Ti substituting for Mo at the (211) twin boundary in C11b MoSi2 (solute coverage of one atom per 0.85 nm²) was studied in r²SCAN (remark: not checked against measurements), where its change in ideal work of separation per segregant atom, Rice-Wang thermodynamic model, segregant at its most favourable site on either fracture surface (negative if embrittling) equals -0.23 eV, its areal change in separation energy caused by the solute, for the most favorable site on either fracture surface equals -0.04 J m⁻² and its E_seg^FS (substitutional in bulk MoSi2 → lowest-energy site on either fracture surface, negative = bound) equals -0.82 eV.
interfacial F in the Rh(111)/SiO2(0001) coincidence interface (crystalline SiO2, α-quartz structure, O-terminated) (area per solute 0.81 nm², supercell with 13:4 surface cells, rotation angle 13.9°, in-plane strains in SiO2 of -1.5% and -1.5%) was studied in PBEsol (remark: the same calculation in r2SCAN missed its lab check; an idealized interface, with no sites tried inside the SiO2; a lower, rearranged form isn't counted; the fracture surfaces are metastable; the bare oxygen-rich face may have a lower form), where its Rice-Wang strengthening energy per solute atom (positive = strengthening, negative = embrittling), solute remaining on the Rh surface equals -1.46 eV.
Within r²SCAN, substitutional Ru (for Al) at the NiAl/wurtzite-AlN (110)/(000-1) coincidence interface, AlN N-terminated (area per solute 0.93 nm², supercell with 8:11 surface cells, rotation angle 12.4°, in-plane strains in AlN of 3.7% and -2.7%) (remark: this method missed its lab check; an idealized interface, with no sites tried inside the AlN; the conductor would break within itself first) is found to have a change in ideal work of separation per segregant atom, Rice-Wang thermodynamic model, segregant on the NiAl fracture surface (negative if embrittling) of 0.11 eV and a change in interfacial work of separation ΔW_sep per area, solute on the NiAl side after fracture of 0.02 J m⁻².
Sn replacing Ni at the Σ9 (221) symmetric tilt boundary about [1-10] in CsCl-type NiAl (solute coverage of one atom per 0.74 nm²) was studied in RPBE (remark: not checked against measurements; the cut leaves faces that lie above the crystal's plain ones), where its change in ideal work of separation per segregant atom, Rice-Wang thermodynamic model, segregant at its most favourable site on either fracture surface (negative if embrittling) equals -2.60 eV.
Hf at the Ru(0001)/TiN(111) coincidence interface with Ti-terminated TiN (area per solute 1.01 nm², supercell with 16:13 surface cells, rotation angle 13.9°, in-plane strains in TiN of 0.3% and 0.3%) was studied in RPBE (remark: the same calculation in r2SCAN missed its lab check; an idealized interface, with no sites tried inside the TiN; the conductor would break within itself first), where its Rice-Wang strengthening energy per solute atom (positive = strengthening, negative = embrittling), solute remaining on the Ru surface equals -0.89 eV.
calcium solute at the Σ3[1-10](112) symmetrical tilt grain boundary in body-centered cubic molybdenum (solute coverage of one atom per 0.73 nm²) was studied in RPBE (remark: only its sign in r2SCAN was checked against measurements), where its Rice-Wang embrittlement energy per solute atom, signed negative for embrittlers and positive for cohesion enhancers, solute not redistributed after cleavage equals -3.37 eV.
Zr impurity at the Σ5 (310)[001] symmetric tilt grain boundary in face-centered cubic Al (solute coverage of one atom per 1.01 nm²) was studied in r²SCAN (remark: only its sign was checked against measurements; may depend on the cell's size), where its change in ideal work of separation per segregant atom, Rice-Wang thermodynamic model, segregant at its most favourable site on either fracture surface (negative if embrittling) equals 0.88 eV and its areal change in separation energy caused by the solute, for the most favorable site on either fracture surface equals 0.14 J m⁻².
Within RPBE, fcc Rh Σ3(112)[1-10] symmetrical tilt grain boundary with Ag solute (solute coverage of one atom per 0.71 nm²) (remark: only its sign in r2SCAN was checked against measurements) is found to have a Rice-Wang embrittlement energy per solute atom, signed negative for embrittlers and positive for cohesion enhancers, solute not redistributed after cleavage of -0.32 eV.
Within RPBE, oxygen at the coincidence-lattice interface of iridium (111) with the nitrogen-terminated (111) face of TiN (area per solute 1.02 nm², supercell with 16:13 surface cells, rotation angle 13.9°, in-plane strains in TiN of 0.8% and 0.8%) (remark: the same calculation in r2SCAN missed its lab check; an idealized interface, with no sites tried inside the TiN) is found to have a change in ideal work of separation per segregant atom, Rice-Wang thermodynamic model, segregant on the TiN fracture surface (negative if embrittling) of -0.77 eV.
Within PBEsol, Cl at the (11-23)[1-100] symmetric tilt grain boundary in hcp Ru (one solute atom per 0.83 nm²) (remark: only its sign in r2SCAN was checked against measurements) is found to have a change in ideal work of separation per segregant atom, Rice-Wang thermodynamic model, segregant at its most favourable site on either fracture surface (negative if embrittling) of -4.25 eV.
Zn-doped Σ9 (114)[1-10] symmetric tilt grain boundary of fcc Cu (solute coverage of one atom per 1.08 nm²) was studied in RPBE (remark: only its sign in r2SCAN was checked against measurements), where its change in ideal work of separation per segregant atom, Rice-Wang thermodynamic model, segregant at its most favourable site on either fracture surface (negative if embrittling) equals -0.17 eV.
Within RPBE, Sb substitution for Si at the Si-terminated NiSi2(111) ∥ N-terminated TiN(111) CSL interface (area per solute 0.88 nm², supercell with 7:12 surface cells, rotation angle 10.9°, in-plane strains in TiN of -2.8% and -2.8%) (remark: the same calculation in r2SCAN missed its lab check; an idealized interface, with no sites tried inside the TiN; the fracture surfaces are metastable; the conductor would break within itself first) is found to have a change in ideal work of separation per segregant atom, Rice-Wang thermodynamic model, segregant on the TiN fracture surface (negative if embrittling) of -1.54 eV.